Simulation summary

formula & symmetry & case & method & remark & result \\
\hline
Ni$_{3}$Si & Pm-3m & Au hopping between interstitial positions & optB86b-vdW on r²SCAN geometries & not checked against measurements & migration barrier in all three dimensions 1.51 eV; transition-state solution energy of Au, highest saddle, vs. elemental bulk Au 5.85 eV \\
MoC & P-6m2 & Zr diffusion by exchange with a vacancy, substituting for Mo, as a complex with a vacant Mo site & RPBE on r²SCAN geometries & not checked against measurements; activation energies built on it missed their lab check & in-plane migration barrier, (001) plane 2.94 eV; upper bound on the migration barrier for three-dimensional diffusion 2.95 eV; peak energy of the highest impurity–vacancy exchange step, measured from the most strongly bound impurity–vacancy pair 1.49 eV \\
ZrSi2 & Cmcm & Mg migration by the interstitial mechanism, axes c < a < b & RPBE on r²SCAN geometries & not checked against measurements & in-plane migration barrier, (010) plane 1.13 eV; migration barrier in all three dimensions 1.72 eV; transition-state solution energy of Mg, highest saddle, vs. elemental bulk Mg 4.39 eV \\
TaB2 & P6/mmm & Be migration by the interstitial mechanism & optB86b-vdW on r²SCAN geometries & not checked against measurements & migration barrier in all three dimensions 2.10 eV; transition-state solution energy of Be, highest saddle, vs. elemental bulk Be 6.77 eV; ΔE (true interstitial − most stable form, on a host atom's site) 1.52 eV; diffusion barrier between interstitial sites, excluding paths that rest on a host atom's site 0.58 eV \\
Mo$_{3}$Si & Pm-3n & Ru diffusion by exchange with a vacancy, substituting for Mo, as a complex with a vacant Mo site & r²SCAN & not checked against measurements; an upper bound; activation energies built on it missed their lab check & migration energy along [010] 3.04 eV; upper bound on the migration barrier for three-dimensional diffusion 3.07 eV; peak energy of the highest impurity–vacancy exchange step, measured from the most strongly bound impurity–vacancy pair 2.42 eV \\
VN & P-6m2 & Si migration by the vacancy mechanism, on V's site, paired with a vacancy of V & RPBE on r²SCAN geometries & not checked against measurements; a structure wasn't relaxed in its final electronic state; activation energies built on it missed their lab check & in-plane migration barrier, (001) plane 2.69 eV; upper bound on the migration barrier for three-dimensional diffusion 3.15 eV; peak energy of the highest impurity–vacancy exchange step, measured from the most strongly bound impurity–vacancy pair 0.82 eV \\
diffusion of the pair of substitutional Mn and a vacancy on Si sites along the (131) twin boundary in C54 TiSi2 & - & axes labelled shortest to longest as a, b, c & RPBE & not checked against measurements & migration energy along [10-1] 1.29 eV; activation energy for in-plane migration normal to [10-1] 1.81 eV; migration barrier along the easiest direction, referenced to bulk 0.55 eV; migration barrier in the easiest direction minus the bulk's, plus the segregation energy -1.07 eV \\
NbC & Fm-3m & Mg hopping between interstitial positions & optB86b-vdW on r²SCAN geometries & not checked against measurements & migration barrier in all three dimensions 1.57 eV; transition-state solution energy of Mg, highest saddle, vs. elemental bulk Mg 10.06 eV \\
Ta & Im-3m & Li hopping between interstitial positions & RPBE on r²SCAN geometries & not checked against measurements; too small to resolve in some methods; activation energies built on it missed their lab check & migration barrier in all three dimensions -0.01 eV \\
W & Pm-3n & Be migration by the interstitial mechanism & optB86b-vdW on r²SCAN geometries & not checked against measurements; activation energies built on it missed their lab check & migration barrier in all three dimensions 0.32 eV \\
zinc-blende InP & F-43m & S migration by the vacancy mechanism, path: the lowest for long-range travel, on P's site, paired with a vacancy of P, charge +2 & r²SCAN & the pair may not be bound & activation energy for migration 2.29 eV \\
cubic Y$_{2}$O$_{3}$ & - & vacancy-assisted diffusion of substitutional N on O sites, path: the lowest for long-range travel, charge -1 & r²SCAN & not checked against measurements & activation energy for migration 2.10 eV \\
MoP & P-6m2 & Fe diffusion by exchange with a vacancy, substituting for P, as a complex with a vacant P site & optB86b-vdW on r²SCAN geometries & not checked against measurements; an upper bound; activation energies built on it missed their lab check & in-plane migration barrier, (001) plane 1.82 eV; upper bound on the migration barrier for three-dimensional diffusion 3.45 eV; peak energy of the highest impurity–vacancy exchange step, measured from the most strongly bound impurity–vacancy pair 0.65 eV \\
CoSi2 & Fm-3m & V migration by the interstitial mechanism & r²SCAN & not checked against measurements & migration barrier in all three dimensions 3.34 eV; transition-state solution energy of V, highest saddle, vs. elemental bulk V 2.40 eV \\
AlMo$_{3}$ & Pm-3n & Bi diffusion by exchange with a vacancy, substituting for Mo, as a complex with a vacant Mo site & optB86b-vdW on r²SCAN geometries & not checked against measurements; an upper bound; activation energies built on it missed their lab check & migration barrier in all three dimensions 4.26 eV; peak energy of the highest impurity–vacancy exchange step, measured from the most strongly bound impurity–vacancy pair 3.25 eV \\
TaSi2 & P6222 & Os migration by the interstitial mechanism & r²SCAN & not checked against measurements & migration energy along [001] 2.14 eV; migration barrier in all three dimensions 2.17 eV; transition-state solution energy of Os, highest saddle, vs. elemental bulk Os 5.58 eV \\